DFT results

Calculations on Cd vacancy in stannite Cu2CdSnS4 (I-42m) (in the growth that favours it most) with r2SCAN with HSE06 band edges (remark: further charges may be stable) yield a formation energy ΔEf with the Fermi level at the center of the bandgap of 1.52 eV. Calculations on a random alloy of LaTi0.125Sc0.875O3 (Pnma) with r2SCAN+U yield an average nearest-neighbor distance d(Ti–O) of 2.07 Å and an average nearest-neighbor distance d(Sc–O) of 2.10 Å.